crystal; symmetry; system; functional; remark; result
WNbS2Se2; Pm, No. 6; -; HSE06+D3(BJ); -; density of electronic states g(E) within roughly 0.4 eV on either side of the Fermi level 0.254 states/eV per atom
MgCaC2N4; R-3m, No. 166; -; DFT-PBEsol; -; "elastic tensor component C13 62.39 GPa; elastic tensor component C33 292.4 GPa; elastic tensor component C44 5.51 GPa; Poisson's ratio ν_H in the Hill approximation 0.388"
Rh3TiZr2; Immm, No. 71; -; DFT (r2SCAN); -; "lattice parameter a 3.185 angstrom; b 4.345 angstrom; c-axis length 14.76 angstrom; D_calc 8.767 g/cc; nearest-neighbor distance averaged over all atoms 2.659 angstrom"
Nb4PbGaC2; P-6m2; -; TPSS; -; "R at 589 nm 51.11 %; real refractive index (589 nm) 3.554; optical constant k at λ = 589 nm 2.888; real refractive index (193 nm) 1.823; optical constant k at λ = 193 nm 2.562"
Ge2H12Ga2N2; P21/c; -; rVV10; -; CBM effective mass 0.73 m0
NiMgGe2; Cmcm, No. 63; -; hybrid DFT (HSE06); -; frequency of the lowest Γ-point optical mode (negative values denote imaginary frequencies) 57.37 cm⁻¹
ordered Ga0.75Al0.25N; Cm, No. 8; -; LAK; -; direction-averaged hole mass m_h (harmonic mean) 0.545 m0
Ga2InN2Sb; P3m1, No. 156; same cell size and shape as InAl2N2Sb; hybrid DFT (HSE06); -; calculated electronic band gap 0.00 eV
SnCl2F; I4/mmm; -; GLLB-SC; -; CBM effective mass 0.34 m0
Na2H4InO4F; P4/nmm; -; GAM; -; CBM effective mass 0.54 m0
PtNi3Co4; P2/m, No. 10; -; EAM (force field); -; K_0 184 GPa
Cu7S5SeTe; R3m; -; WC; -; density of electronic states g(E) within roughly 0.4 eV on either side of the Fermi level 0.764 states/eV per atom
Pt2TiS5Se; Cm, No. 8; -0.75% [100] uniaxial strain; r2SCAN+D3(BJ); -; calculated lowest direct bandgap 0.868 eV
Cu2MgGeSe4; I-42m, No. 121; -; DFT (LDA); doubtful: it includes the strain energy of another functional's geometry; enthalpy of formation -0.46 eV atom⁻¹
Y5SeP4; R-3m, No. 166; -; hybrid DFT (HSE06); -; density of electronic states g(E) within roughly 0.2 eV on either side of the Fermi level 0.169 states/eV per atom
GaMnNO; Pca21, No. 29; -; DFT (r2SCAN); not the ground state; "direction-averaged hole mass m_h (harmonic mean) 0.600 m0; maximum local spin moment 4.451 Bohr magnetons; optical transition energy (median) 7.188 eV"
Ga7N2P2As3; R3m, No. 160; -; PET-MAD-S 1.6 (machine-learned potential); -; enthalpy of formation -0.27 eV atom⁻¹
ReMnPb2O6; Fm-3m, No. 225; -; DFT-PBEsol; doubtful; V/N 12.2 Å³ per atom
rutile WO2; P42/mnm; +1% biaxial strain in the (100) plane, other dimensions held; DFT (r2SCAN); -; "nearest-neighbor distance averaged over all atoms 1.982 angstrom; minimum first-shell coordination distance d_min of W 1.982 angstrom; maximum first-shell bond length around tungsten 2.064 angstrom"
MoV2CrO6; R3, No. 146; -2.4% equibiaxial strain in (0001), other strain components zero; DFT-PBEsol; -; net magnetization 0.05 μB/atom
CrPdNi6; P4/mmm; -; DFT-PBEsol; -; net magnetization 0.00 μB/atom
GaAlIn2Zr4; Cmmm, No. 65; under biaxial strain of -2% in the (001) plane; r2SCAN+D3(BJ); -; ⟨σ_∥⟩ (tension positive) -4.308 GPa
Mo3CoNi2Si3; P3m1; on the lattice of Nb3CoNi2Si3; DFT (r2SCAN); doubtful; density of electronic states g(E) within roughly 0.2 eV on either side of the Fermi level 0.626 states/eV per atom
ordered Sn0.4Ge0.6Se; Immm, No. 71; under biaxial strain of +3% in the (001) plane; DFT-PBEsol; -; "elastic strain energy 14.92 meV per atom; ⟨σ_∥⟩ (tension positive) 3.335 GPa"